First-principles data

Crystal; Symmetry; experimental value; Method; Result
NaCa6Ni3O12; C2, No. 5; -; r2SCANh; "calculated min. direct gap 1.94 eV; density 4.20 g cm⁻³; energy relative to competing phases 14 meV atom⁻¹"
Hf2TeO6; P21/c, No. 14; -; r2SCAN+rVV10; calculated min. direct gap 3.75 eV
FePdSnGeS4; Pc, No. 7; -; r2SCAN+rVV10; calculated min. direct gap 0.88 eV
CuFeVO5; C2/c, No. 15; -; HSE06; calculated min. direct gap 2.97 eV
Tl6Ba6Hf4IrTa7O36; P3m1, No. 156; -; HSE06; calculated min. direct gap 2.88 eV
Th2AsON; P3m1; -; HSE06; calculated min. direct gap 1.73 eV
Cu3CdO4; Pm-3n; -; r2SCAN+U; calculated min. direct gap 1.28 eV
cubic Ca2Si; -; Ca2Si (Pnma): band gap 0.9 eV (298 K, from conductivity slope or optical absorption edge, not stated which); HSE06; calculated min. direct gap 1.05 eV
NaGaSe2; I4/mcm, No. 140; -; HSE06; "calculated min. direct gap 2.77 eV; calculated Eg (with SOC) 2.58 eV"
Cs3(AsF6)F; P4/mbm, No. 127; -; HSE06; calculated min. direct gap 1.91 eV
HfSe2S; P21/m, No. 11; -; HSE06; calculated min. direct gap 1.27 eV
Cu2W2O7; C2/m, No. 12; -; HSE06; "calculated min. direct gap 1.80 eV; calculated Eg (with SOC) 1.69 eV; density 6.79 g cm⁻³; energy relative to competing phases 14 meV atom⁻¹"